According to PET-OMat-S (machine-learned potential), cubic TaMnFeSn in F-43m has a mean atomic volume of 14.4 Å³ per atom.
According to TM, CrB-type TaB (ε_biax = +1.6% in the (001) plane) has a computed Eg of 0.00 eV. Experiment gives unstrained TaB (Cmcm) a band gap of 0 eV (a metal, no gap).
According to r2SCAN, rhombohedral AgSbF6 in R-3 (remark: doubtful: it relaxed to a cell whose proportions differ from the given one's by over 8%) has an effective mass of electrons of 0.63 m0.
At the PBEsol level, CoMo in Pm-3m (remark: not the ground state) shows a mean density of states in a window of roughly ±0.2 eV centred on EF of 1.744 states/eV per atom, a near-EF spin polarization of -31.47 % and a max. atomic spin moment ms of 1.401 Bohr magnetons.
According to PET-MAD-S 1.6+D3(BJ) (machine-learned potential), monoclinic AlClBrI in P21/m has a heat of formation of -1.28 eV/atom.
At the r2SCAN+D3(BJ) level, B6P2AsSb3 in P3m1 shows a reciprocal of the direction-averaged inverse hole effective mass of 0.261 m0.
At the SevenNet-l3i5 (machine-learned potential) level, tetragonal ZrVAs in I4/mmm (remark: without LO-TO splitting) shows a highest optical phonon frequency at Γ of 277 1/cm.
At the LDA level, trigonal ordered Ge0.5SiSn0.5C in P3m1 (+5.4% [1-100]/[11-20] shear strain) shows a mean density of states in a window of roughly ±0.2 eV centred on EF of 0.142 states/eV per atom.
At the LDA (VWN) level, IrNi7 in Fm-3m shows a net magnetic moment μ of 0.46 μB/atom.
At the PET-MAD-S 1.6 (machine-learned potential) level, orthorhombic Na2PtSe2 in Cmc21 (uniaxial strain ε = +1.2% along [010]) shows a mean atomic volume of 22.7 Å³ per atom.
According to PET-MAD-S 1.6+D3(BJ) (machine-learned potential), AlAsSiS in P3m1 has a single-crystal elastic constant C44 of 11.06 GPa and a VRH Poisson's ratio of 0.243.
According to HSE06, ZnO in F-43m (-1.6% biaxial strain in the (110) plane) has a computed Eg of 2.23 eV. Measurements on unstrained ZnO (zinc blende, F-43m) find a band gap of 3.27 eV.